DFT results

We ran transition-state theory on r²SCAN+rVV10 on (2,4-dimethylpentadienyl)(ethylcyclopentadienyl)ruthenium adsorbed on a full inhibitor layer of butylphosphonic acid (bound by BuPO3H2 + OH* → PC4H10O3* + H2O; 3.4 per nm²) on OH-terminated amorphous SiO2 (4.1 OH nm⁻²) (1.45 nm² periodic slab model) (remark: not checked against measurements; one patch of a glass that a learned potential made; the slab has a lower form; with estimated vibrations) and found that its activation energy of non-dissociative desorption at 250 °C (Arrhenius) is 0.66 eV, its log10(ν_des / s⁻¹) for desorption of the intact molecule at 250 °C is 18.9, its 150 °C rate constant for desorption as the intact molecule, as log10(k/s⁻¹) is 11.0 and its 250 °C rate constant for desorption as the intact molecule, as log10(k/s⁻¹) is 12.5.